Calculated properties

We ran HSE06 on the Pd$_3$Fr$_2$Te$_4$(110) surface (Fmmm) (6.0 Å thick layer) and found that its ionization potential is 3.53 eV.
We ran TM on a (110) film of MoP (about 8 Å thick) and found that its calculated band gap is 0.00 eV.
We ran HSE06 on the MnSrSb$_2$(101) surface (P4/nmm) (8.1 Å thick layer) (remark: not the ground state) and found that its calculated band gap is 0.00 eV.
We ran LDA on the point defect $\mathrm{V_{Hf}}^{0}$ in Ni$_4$TiHf$_2$Ge$_4$ (Immm) (33-atom host supercell, chemical potentials taken from the elemental phases) (remark: doubtful: it includes the strain energy of another functional's geometry) and found that its formation energy is 3.96 eV.
We ran PET-OMAD-S (machine-learned potential) on the (110) surface of Y4AgZn (P4/mmm) (5.0 Å film) and found that its surface energy is 0.89 J/m².
When the (001) surface of CuSn2 (Pnma) (17.6 Å film) is calculated with LDA, the work function is 4.68 eV.
When the ZnRh$_4$Hf$_5$(101) surface (P4/mmm) (12.9 Å thick layer) is calculated with HSE06, the work function is 4.10 eV.
When the point defect $\mathrm{As_{S}}$ in stannite SnCu$_2$BeS$_4$ (substitution level 1/16) is calculated with SG4, the calculated gap between filled and empty levels is 0.000 eV.
When the ZnMg$_2$S$_2$Se(110) surface (Cmc2$_1$) (12.0 Å thick layer) is calculated with HSE06, the calculated smallest direct gap is 3.955 eV.
When Ag$_2$K$_3$RbSb$_2$ (Pm) is calculated with HSE06, the calculated widest gap near the Fermi level is 1.674 eV and the calculated gap between filled and empty levels is 1.674 eV.
When In$_3$AlGa$_4$As$_6$Sb$_2$ (Cm) is calculated with PBEsol, the volume is 26.2 Å³ per atom.
We ran LDA on AuAg4In (Cmmm) and found that its density of states within about 0.2 eV of the Fermi level is 0.286 states/eV per atom.
We ran r²SCAN on the (010) surface of NiAgSe3 (C2/m) (5.8 Å film) and found that its density of states within about 0.2 eV of the Fermi level is 0.290 states/eV per atom.
We ran N12 on Ru$_8$SiGe$_7$ (R3) (remark: doubtful: the gap is so narrow that the bands may be crossed or inverted) and found that its calculated band gap is 0.14 eV.
When a neutral B-on-Al antisite in Ti3AlB4 (Pmmm) (32-atom cell, from the pure elements) is calculated with r2SCAN+rVV10, the formation energy is 1.85 eV.
We ran r²SCAN on the InSb(100) surface (P4$_2$/mnm) (11.9 Å thick layer) and found that its electron affinity is 4.16 eV. Experimentally, InSb (zincblende, F-43m) has an electron affinity of 4.59 eV (298 K).